zinc-blende SiC, Fe_C defect, 1 × 10²⁰ defects per cm³ in the +2 charge state, 2 unpaired spins each, iron displaced to an interstitial-like position next to its vacated site, excluding scattering by free carriers / HSE06 (partly with r2SCAN force constants) + T-matrix and Boltzmann transport (remark: the same calculation in r2SCAN missed its lab check on dopants that give free carriers; the defect's scattering is probably a little low; leaves out scattering by the defect's spin or reorientation; may not be converged in the phonon mesh; from a small supercell, whose images affect the defect strongly) / reduction of the lattice thermal conductivity at 300 K: 63 % / added thermal resistivity at 300 K: 3.2 m K/kW